DFT results

compound, symmetry, case, method, remark, result
Ag2CuAl2, -, "(001) film, about 9 Å thick ({110} on the underlying tetragonal axes), with Au for the outermost Ag", optB88-vdW, -, DOS near EF (about ±0.2 eV) 0.312 states/eV per atom
InCu₂Sb(112̄0), "P6̄m2, No. 187", t_film = 6.3 Å, PBE, -, DOS near EF (about ±0.2 eV) 0.594 states/eV per atom
Pt2Mo-type VNi₂(110), "Immm, No. 71", t_film = 10.2 Å, PBE, -, DOS near EF (about ±0.2 eV) 0.919 states/eV per atom
alpha-lanthanum dicarbide(110), -, t_film = 5.5 Å, r²SCAN, -, DOS near EF (about ±0.2 eV) 0.278 states/eV per atom
RuNiGe₂(001), "P2₁/m, No. 11", t_film = 12.6 Å, PBEsol, -, DOS near EF (about ±0.2 eV) 0.403 states/eV per atom
titanium monosilicide (TiSi), -, "(100)-cut slab, ca. 10 Å thick, outermost silicon exchanged for aluminum", PBEsol, -, DOS near EF (about ±0.2 eV) 0.682 states/eV per atom
ordered Mo₀.₅W₀.₅Si₂(100), "Cmmm, No. 65", t_film = 9.0 Å, LDA, -, DOS near EF (about ±0.2 eV) 0.464 states/eV per atom
B20-type rhodium germanide, -, -, PBEsol, doubtful, DOS near EF (about ±0.2 eV) 0.216 states/eV per atom
Ag, Fm-3m, "(111) surface, 11.7 Å film", PBEsol, -, DOS near EF (about ±0.2 eV) 0.277 states/eV per atom
B1 vanadium monocarbide, -, -, LDA, -, DOS near EF (about ±0.2 eV) 0.571 states/eV per atom; ⟨vF⟩ 4.614 10⁵ m/s
LiYAlSi₂(100), "Imm2, No. 44", t_film = 6.0 Å, PBEsol, -, DOS near EF (about ±0.2 eV) 0.543 states/eV per atom
Hf2ZrCN2, I4/mmm, "(001) surface, 6.9 Å film", PBE, -, DOS near EF (about ±0.2 eV) 0.256 states/eV per atom